Simulation summary

Compound, Symmetry, System, Functional, Remark, Result
diamond cubic Si, "Fd-3m, cubic", "As–vacancy pair, charge 0, spin 1/2, about Cs symmetry, nucleus: Si with 4 Si at 2.36 Å, 5.92 Å from the atom with the most spin, mean of 2 alike", DD-PBE0 on HSE06 geometries, the isotropic part lacks core polarization, Si-29 contact hyperfine constant -11.6 MHz; b(²⁹Si) (A∥ = a + 2b) -1.97 MHz
reaction HCl* → Cl* + H* on Si-terminated C54-TiSi2(111) precovered with 8.8 Si per nm², -, 1.36 nm² cell, rev-vdW-DF2, this method missed its lab check on clean surfaces' barriers, "intrinsic activation energy of the surface step, from the adsorbed reactant 0.35 eV; reverse E_a relative to isolated adsorbed products 1.30 eV; E_TS − E(gas-phase reactant) 0.10 eV; ΔE_a,app (covered − clean), with gas-phase reference states 0.24 eV"
near-interface N vacancy in Al2O3/GaN(0001), -, "4.1 Å into the GaN from interface 1, the Ga face, (0001), of GaN against Al2O3, at a site bonded to 4 Ga", HISS, one site in one model; a metastable level in HSE06; the same calculation in HSE06 missed its lab check, "E(+3/+2) − E_V, with E_V of GaN 0.92 eV; E(+2/+1) − E_V, with E_V of GaN 0.87 eV"
"clean strained-Ge (001) surface (2×1, −3.0% in-plane strain)", -, "reaction SiH2Cl2(g) → SiH2Cl* + Cl* (dissociative adsorption; the two halves go to facing atoms of two dimer rows) at whichever two nearby dimer atoms give the lowest path (bare Ge and bare Ge), 2.41 nm² cell", r2SCAN+rVV10, -, "change in zero-point energy on adsorption, before reaction 0.01 eV; zero-point energy correction to the reaction energy from the separated reactants to the product 0.01 eV"
2H-WSe2, -, Fe at an interstitial site, r2SCAN+rVV10 with HSE06 band edges, a lower state may be missing, zero-phonon energy for hole capture at a centre of charge 0 1.04 eV
"HfO2 with the monoclinic P21/c structure, Nd acceptors on 6.25% of the cation sublattice, O-site vacancies (1.56%) providing charge compensation", -, "clamped to the polar phase's (001) plane at -2% biaxial strain, in its own lowest orientation, one quasi-random Hf30Nd2O63 cell", r2SCAN+rVV10, -, density 10.244 g/cm³; effective polar phonon frequency ω_eff 351 cm-1
the gas-phase ion-pair formation e⁻ + GaMeEt → GaEt⁺ + CH3⁻ + e⁻, -, -, ωB97M-V//ωB97X-D3(BJ), not checked against measurements, thermochemical reaction threshold ΔE(0 K) 8.75 eV
"anatase TiO2:W,N (1 W replacing Ti, 2 N replacing O, 8-formula-unit cell)", -, "lowest arrangement found, stress-free, space group Cm", r2SCAN+rVV10, not checked against measurements, average bond length at the Ti sites 1.954 Å; minimum Ti bond distance d_min 1.845 Å; CN_eff(Ti) 5.9; maximum Ti displacement from the ideal position 0.16 Å; average bond length at the W sites 1.904 Å; minimum W bond distance d_min 1.775 Å
bare W(110) slab, -, "reaction HfCl4 → HfCl3* + Cl* at a full inhibitor layer of diethyl sulfide (bound by Et2S → C2H5S* + C2H5*; 2.7 per nm²), 1.48 nm² cell, gas at 10 Pa", transition-state theory on optB88-vdW//r2SCAN+rVV10, "not checked against measurements; from a constrained structure, not a true saddle; the top may be a constrained point on the way into the layer; with estimated vibrations", "activation energy of the reaction from the adsorbed state, from the local Arrhenius slope at 250 °C 0.77 eV; log10(k/s⁻¹) from the adsorbed state at 250 °C 4.6; base-10 logarithm of the reverse rate coefficient in s⁻¹ at 250 °C 4.7; log10 of the forward turnover frequency in s⁻¹ at 250 °C, neglecting the reverse reaction -2.7"
an O vacancy holding one H in amorphous In-Ga-Zn oxide (In:Ga:Zn = 1:1:4), -, "charge +1, with H bonded to In at 1.80 Å, Zn at 1.95 Å, and 2.60 Å from the nearest O", r2SCAN meta-GGA, a learned potential made the glass; this method's wavenumbers just missed their lab check, ω_max of H (harmonic) 1518 cm-1; net charge on H by Bader partitioning -0.41 e
a-InGaZnO (In:Ga:Zn = 1:3:2), -, "In atom (neighbours O at 2.12, 2.16, 2.22, 2.24 and 2.35 Å; nearest metal Zn at 3.05 Å; 1.95 Å from the defect) with the most spin in its sphere at an O vacancy (charge +1; the missing O was bonded to 1 In and 2 Zn; nearest metals In at 2.0 Å, Zn at 2.0 Å, Zn at 2.5 Å, In at 3.4 Å and In at 3.4 Å)", HSE06 on r2SCAN geometries, not checked against measurements; a learned potential made the glass; this method's Ga and In couplings were 30 to 70% too small in two measured radicals; the isotropic part lacks core polarization; this form is never the stable one in HSE06, A_iso(¹¹⁵In) 3431 MHz; ¹¹⁵In HFCC (smallest-magnitude principal component) 3344 MHz; ¹¹⁵In hyperfine coupling tensor principal component (intermediate in magnitude) 3346 MHz; ¹¹⁵In hyperfine coupling tensor principal component (largest in magnitude) 3604 MHz
bare amorphous InGaZnO4, -, "O atom (in OH; bonded to H, and to Ga and In of the surface) of reacted H2O (split into OH (on Ga and In) and H (on O)), coverage 0.86 per nm²", HSE06 ΔSCF on r2SCAN+rVV10 geometries, "not checked against measurements; one small patch, and a learned potential made the glass; other products may be lower", E_B(O 1s) − E_B(O 1s of O bonded to 2 H in gas-phase H2O) -1.38 eV
second intermediate in the aqueous cleavage of the Si-O bond of SiF3-OSi(OH)F2 (a cluster model of SiO2) by water, -, "3 further explicit waters, in pure water, associative path; at this point: adduct", B3LYP-D4/C-PCM, -, Si–O distance to the leaving group 1.668 Å
the gas-phase ion-pair formation e⁻ + RuBr2(CO)3 → RuBr2(CO)2⁻ + CO⁺ + e⁻, -, -, ωB97M-V//ωB97X-D3(BJ), not checked against measurements, thermochemical reaction threshold ΔE(0 K) 12.18 eV
gaseous Zn(SMe)2, -, -, PBE0-D3(BJ), -, electric dipole moment 1.91 D; energy of the highest occupied molecular orbital -6.82 eV; calculated frontier orbital energy gap 5.90 eV; ZPVE 204.9 kJ mol⁻¹; standard entropy S° at 298 K 394 J/(mol K); harmonic wavenumber of the strongest infrared band 474 cm-1
an isolated pair of neutral Nb and Ba atoms, -, "lowest electronic state found, head-on collision, by centre-of-mass energy", scalar-relativistic Hartree-Fock, not checked against measurements, turning-point distance for a collision energy of 1000 eV 0.714 Å; turning-point distance for a collision energy of 3000 eV 0.511 Å
"bare CoSi2(111), ending in a Si-Co-Si trilayer", -, "surface Co atom (bonded to 7 Si, and to Al of the adsorbate; 0.6 Å below the adsorbate-free surface's top heavy atom) beside intact adsorbed AlMe2Cl, coverage 0.91 per nm²", r2SCAN ΔSCF on r2SCAN+rVV10 geometries, "its lab check passed, but had no case like this; its calibration, in a metal, may not carry over; at best metastable, as a reacted form is lower", binding energy E_b of the cobalt 2p3/2 level with respect to the Fermi energy after calibration to one experimental line 778.55 eV
rhombohedral YOF, -, Si incorporated on the O sublattice, G0W0@r2SCAN + r2SCAN relaxation energies, the host's gap may be too narrow; not converged with the cell's size; not checked against measurements, trap level E_t − E_v (2+/+) 4.77 eV
O-vacancy defect in a-In-Ga-Zn-O of metal composition In:Ga:Zn = 3:1:2 (atomic), -, 168-atom sample no. 7, HISS, a learned potential made the glass; not checked against measurements; the highest saddle's energy is only estimated, "long-range diffusion barrier relative to the most stable site, q = +2 1.99 eV"
substitutional Na on the Mo site in freestanding 2H-MoS2 monolayer, -, -, r2SCAN+rVV10, not checked against measurements, zero-charge formation energy from bcc Na and bcc Mo metals 5.56 eV
"atomic O adsorbed on hydroxylated monoclinic ZrO2(001), with 7.5 bridging OH per nm²", -, coverage 0.93 per nm², r2SCAN+rVV10, a bond of the surface opens, "shortest adsorbate–surface O–Zr distance 2.16 Å; minimum O–O bond length, adsorbate to surface 1.46 Å"
second transition state in the aqueous cleavage of the Si-O bond of SiF3-OSO2OH (a cluster model of SiO2 in sulfuric acid) by OH⁻, -, "3 further explicit waters, etchant at 1 mol/L, associative path; at this point: H transfer", B3LYP-D4/C-PCM, -, Si–O distance to the leaving group 1.684 Å; modulus of the imaginary frequency ω_i 440 cm-1
zinc-blende AlP, "F-43m, cubic", "S incorporated on the P sublattice, charge +1, no free-carrier scattering, 1e20 defects/cm³", HSE06 (partly with r2SCAN force constants) + T-matrix and Boltzmann transport, the same calculation in r2SCAN missed its lab check on dopants that give free carriers, mean phonon-defect scattering rate τ⁻¹ at 1 THz from the mass perturbation V_M alone 5.5e-05 ns⁻¹; mean phonon-defect scattering rate τ⁻¹ at 1.5 THz from the mass perturbation V_M alone 0.00030 ns⁻¹; mean phonon-defect scattering rate τ⁻¹ at 2 THz from the mass perturbation V_M alone 0.0011 ns⁻¹; mean phonon-defect scattering rate τ⁻¹ at 3 THz from the mass perturbation V_M alone 0.0093 ns⁻¹; mean phonon-defect scattering rate τ⁻¹ at 4 THz from the mass perturbation V_M alone 0.047 ns⁻¹; mean phonon-defect scattering rate τ⁻¹ at 6 THz from the mass perturbation V_M alone 0.058 ns⁻¹
"a 3-atom Mo cluster on hydroxylated monoclinic HfO2(-111), with 2.3 terminal OH and 2.3 bridging OH per nm²", -, "lowest form found, unreacted with the surface", r2SCAN+rVV10, this method missed its lab check, "E_b/n relative to isolated adatoms (positive = attractive) 1.61 eV; adatom detachment energy (one atom, final state an isolated adatom) 2.43 eV; E/atom above the bulk metal 3.06 eV; per-atom atomization energy of the supported cluster, to free atoms and the bare surface 2.93 eV"
an O vacancy near the interface of amorphous HfO2 on monolayer WSe2, -, "2.0 Å into the amorphous HfO2 from interface 2, at a site bonded to 3 Hf", HSE06+D3(BJ), one site in one model; one charge is only metastable; the defect moves or rebonds away from this site; this method missed its lab check; includes rebonding, mass-weighted structural difference between the equilibrium geometries in charge states +1 and 0 5.2 amu^½ Å
[Pt(OH)6]²⁻ + H⁺ + Cl⁻ ⇌ [PtCl(OH)5]²⁻ + H2O in water, -, -, PBE0-D3(BJ)/SMD//B3LYP-D4 with no outer waters and a literature proton hydration energy, "not checked against measurements, and ωB97M-V/SMD's mean absolute error on binding constants is 8.1 log units", log K_eq at 25 °C 17.7
gas-phase reaction Ru(EtCp)(dmpd) + H2 → Ru(dmpd)H + EtCpH, -, "dmpd: 2,4-dimethylpentadienyl", ωB97M-V//PBE0-D3(BJ), not checked against measurements, "ΔH_rxn at 298 K 300.2 kJ mol⁻¹; Δ_rG (298 K, 1 bar) 274 kJ mol⁻¹; Δ_rG (500 K, 1 bar) 257 kJ mol⁻¹; Δ_rG (700 K, 1 bar) 240 kJ mol⁻¹"
gaseous PEt3, -, name: triethylphosphine, r2SCAN-D4//ωB97X-D3(BJ), not checked against measurements, IE_ad 7.25 eV
CH2CCC adsorbed on Ni/Si-terminated NiSi(111), -, -, r2SCAN+rVV10//rev-vdW-DF2, the same calculation in rev-vdW-DF2 missed its lab check, "formation energy (reference species: CH4(g), H2(g)) 5.27 eV"
the reaction AlCpI2* → AlI2* + (Cp)* on Al-terminated Al3Ta(110), -, -, r2SCAN+rVV10//rev-vdW-DF2, this method puts whole depositions too far uphill, "surface reaction energy ΔE, each adsorbate in its own cell 0.33 eV"
SrSnP, "P4/nmm, tetragonal", r2SCAN structure, r2SCAN+SOC + Boltzmann transport with a constant mean free path, "not checked against measurements; without dispersion, so weakly bound layers or chains may lie too far apart", "[ρ(B) − ρ(0)]/ρ(0) (orbital, B ⊥ J, mean of three axes, Bλ = 100 T nm) 0.55 %; [ρ(B) − ρ(0)]/ρ(0) (orbital, B ⊥ J, mean of three axes, Bλ = 1000 T nm) 18 %; longitudinal orbital magnetoresistance Δρ/ρ at Bℓ = 100 T nm, averaged over three axes 0.12 %; longitudinal orbital magnetoresistance Δρ/ρ at Bℓ = 1000 T nm, averaged over three axes 4.0 %"
c-In2O3, -, Pt at an interstitial site, r2SCAN with HSE06 band edges, "a lower state may be missing; spin-orbit coupling matters here, and is left out; less sure for a partly filled d or f shell; an unsure finite-size correction; a charge may not be stable; the host's gap may be too narrow", trap level E_t − E_v (4+/3+) 1.31 eV; trap depth E_c − E_t (4+/3+) 1.30 eV; trap level E_t − E_v (3+/2+) 1.50 eV; trap depth E_c − E_t (3+/2+) 1.11 eV